Computed values

interstitial F in a non-crystalline In-Ga-Zn mixed oxide (In:Ga:Zn = 2:1:2 by moles of metal) (fluorine incorporated as fluoride, bridging zinc (1.95 Å) and indium (2.09 Å), defect charge -1) was studied in r2SCAN meta-GGA (remark: a learned potential made the glass), where its largest harmonic vibrational wavenumber with only the defect atoms free to move equals 468 cm-1 and its Bader charge q_Bader of that F equals -0.78 e.
polar orthorhombic (Pca21) ZrO2 with Y on 6.25% of the cation sites and Nb on 6.25% of the cation sites (stress-free, one quasi-random Zr28Y2Nb2O64 cell, uniform polarization reversal with oxygen crossing the cation planes, through Pbcm) was studied in HSE06 on r²SCAN+rVV10 geometries (remark: not checked against measurements), where its transition-state energy for polarization switching, relative to the initial polar state equals 155.2 meV per formula unit.
Cleavage on the (211) plane of MgO (magnesium oxide) in #225 (stepped fracture surface, lateral cell size 5.93 Å by 7.27 Å) was studied in r2SCAN meta-GGA (remark: not checked against measurements), where its work of cleavage into two relaxed surfaces with the energetically most favourable structure found at the r2SCAN level equals 4.60 J/m^2.
gaseous Ta(O)Me (name: methyloxotantalum) was studied in B2GP-PLYP-D3(BJ)//ωB97X-D3(BJ) (remark: not checked against measurements), where its vertical ionization energy equals 7.26 eV, its adiabatic ionisation energy equals 7.18 eV and its EA (adiabatic) equals 1.22 eV.
Ni incorporated on the In sublattice in InN (indium nitride) was studied in r²SCAN with HSE06 band edges (remark: a charge may not be stable; this method missed its lab check), where its highest stable charge q equals 3 e and its lowest stable charge state q equals 0.00 e.
Gd,F-codoped polar orthorhombic HfO2 (Pca2₁) with Gd on 6.25% of cation sites and F on 3.12% of anion sites (σ = 0, single SQS configuration, Hf30Gd2O62F2) was studied in HSE06 hybrid DFT (remark: not checked against measurements), where its cell parameter a equals 5.271 Å, its lattice constant b equals 5.062 Å and its lattice parameter c equals 5.093 Å.
Within rev-vdW-DF2//r²SCAN+rVV10, the removal of one surface atom as H2O(g) on OH-terminated a-Al2O3 with 0.9 HF/nm² adsorbed (rearranged structure) (in-plane supercell area: 1.11 nm2) (remark: not checked against measurements; a rebuilt layer, which a real surface needn't reach; an upper bound; one patch of a glass that a learned potential made) is found to have an energy of removal at the most favourable site found, using surface ligands where any are needed of 1.11 eV.
Within CCSD(T)//ωB97X-D3(BJ), the gas-phase dissociative electron attachment e⁻ + ZnMe(SMe) → ZnMe + SMe⁻ (remark: not checked against measurements) is found to have a thermodynamic threshold (T = 0 K) of 1.68 eV.